Crystal	Symmetry	Method	Remark	Enthalpy of mixing ΔH_mix from the C2/m end members Y₆As₅Bi and Y₆P₅Bi [meV per atom]
monoclinic Y₆As₄PBi	C2/m, monoclinic	HSE06	doubtful: it includes the strain energy of another functional's geometry	0.854